First-principles data

We ran HSE06 on CsAgAu2Se2 (C2/m) (+1.6% biaxial strain in the (001) plane) and found that its a is 10.48 Å, its lattice constant b is 6.671 Å, its unit-cell edge length c is 6.022 Å, its density is 6.273 g/cm^3, its average nearest-neighbor distance ⟨d_NN⟩ is 2.681 Å and its shortest Ag–X distance (X in the first shell) is 2.524 Å. When In4GaP2Sb3 (C2) is calculated with PET-OMat-S (machine-learned potential), the V/N is 25 Å^3/atom. When VAu3 (P63/mmc) is calculated with PBEsol, the maximum spin magnetic moment on a single atom is 2.228 μB. We ran PBEsol on NbMo8 (I4/mmm) (+1% (001) biaxial strain) and found that its electronic density of states near the Fermi level (within about 0.2 eV) is 0.568 states/eV per atom, its elastic strain energy is 5.038 meV/atom and its average in-plane stress (tensile positive) is 5.086 GPa. When Co3Ag4Cu (P2/m) (+0.5% (001) biaxial strain) is calculated with EAM (force field), the V/N is 15 Å^3/atom. We ran r2SCAN on Cr3Al4In4 (Cm) (remark: not the ground state) and found that its a is 9.465 Å, its lattice constant b is 4.029 Å, its unit-cell edge length c is 10.69 Å, its density is 6.022 g/cm^3, its average nearest-neighbor distance ⟨d_NN⟩ is 2.833 Å and its β (conventional cell) is 102.0 deg. When C12H16NiO2S8 (P-1) (under 4 GPa) is calculated with HSE06+D3(BJ), the computed E_g^dir is 0.777 eV and the hole effective mass (harmonic mean over directions) is 0.972 m_e. We ran HSE06+D3 on C10H6Se2 (P-1) (-1% (001) biaxial strain) and found that its a is 5.687 Å, its lattice constant b is 7.858 Å, its unit-cell edge length c is 10.05 Å, its density is 2.179 g/cm^3, its average nearest-neighbor distance ⟨d_NN⟩ is 1.237 Å and its shortest C–X distance (X in the first shell) is 1.079 Å.